DFT results

When Nb4 Rh1 W1 (P2/m) is calculated with r2SCAN meta-GGA, the C_abs/V of a small sphere in water (400–700 nm) is 12 μm²/μm³ and the C_abs/V of a small sphere in water (700–1350 nm) is 2.7 μm²/μm³. We ran r2SCAN meta-GGA on Ba1 Fe2 Se4 (I4/m) and found that its 16 component of the elastic stiffness tensor in Voigt notation is -8.7 GPa.